An O atom (in C5O5W; bonded to C) of the adsorbed product of the step W(CO)6 → W(CO)5* + CO* on clean TiN(100) surface (adsorption density 0.86 nm⁻²) was studied in r²SCAN on r²SCAN+rVV10 geometries (remark: the program warned about the relaxation's electronic state; the product may have lower forms), where its Bader effective charge of oxygen in the ground state equals -1.13 e.
A surface O atom (bonded to Zn, and to Cl of the adsorbate; accepting an H bond from O; 0.7 Å above the adsorbate-free surface's top heavy atom) beside reacted Cl2 (split into Cl (on Zn) and Cl (on O and Zn)) on hydroxylated wurtzite ZnO(0001) with a bridging OH density of 5.6 × 10¹⁴ cm⁻² (adsorption density 0.92 nm⁻²) was studied in r²SCAN on r²SCAN+rVV10 geometries (remark: the slab has an unscreened polarization field; other products may be lower; less sure, as electrons probably drifted into a level that the hole pulls down), where its Bader charge on O in the core-hole state, including the charge of the hole equals -0.53 e.
Within r2SCAN, a pair made of a La dopant on a Hf site and a S dopant on an O site (La<sub>Hf</sub>–S<sub>O</sub>) in monoclinic HfO<sub>2</sub> (space group P2<sub>1</sub>/c, No. 14) (charge state +1, at the O site coordinated by 3 Hf at 2.04–2.14 Å) is found to have a net Bader charge of one oxygen atom located 2.9 Å from the center of the defect, for the higher-valued of 2 kinds of site there of -1.18 e, an atoms-in-molecules (AIM) charge of one oxygen atom 3.2 Å from the defect's center of -1.31 e, an atoms-in-molecules (AIM) charge of one oxygen atom 3.3 Å from the defect's center of -1.35 e, an atoms-in-molecules (AIM) charge of one oxygen atom 3.8 Å from the defect's center of -1.34 e, an atoms-in-molecules (AIM) charge of one hafnium atom 3.9 Å from the defect's center of 2.62 e and a q<sub>Bader</sub>(O) averaged over 2 atoms 3.9 Å from the defect center of -1.34 e.
Within r²SCAN on r²SCAN+rVV10 geometries, an O atom (bonded to H and C, and to In of the surface; donating an H bond to O) of intact adsorbed acetylacetone (enol) on pristine bixbyite-type In<sub>2</sub>O<sub>3</sub>(111) (adsorption density 0.56 nm⁻²) (remark: at best metastable, as a reacted form is lower) is found to have a Bader effective charge of oxygen in the ground state of -1.21 e, a Bader charge on O in the core-hole state, including the charge of the hole of -0.74 e and a change in adsorbate Bader electron population from the ground state to the core-hole state (overestimates electron transfer) of 0.29.